First-principles data

compound & space group & theory & mean distance from the Rn site to its first shell of neighbours [Å] \\
\hline
RnF$_{3}$ & P2$_{1}$/c & HSE06+D3 & 2.034 \\